Crystal; System; Theory; Average QTAIM atomic charge of Al [e]; Average QTAIM atomic charge of Mg [e]; Average QTAIM atomic charge of Sc [e]; Average QTAIM atomic charge of N [e]
nitrogen-deficient layered hexagonal Al₀.₇₅Sc₀.₂₅N (no buckling allowed) with Mg at a cation fraction of 12.5% compensated by vacancies at 4.17% of the nitrogen positions; unstressed, disorder represented by a single Al₃₀Sc₁₂Mg₆N₄₆ quasirandom cell; r2SCAN+rVV10; 2.50; 1.69; 1.87; -2.34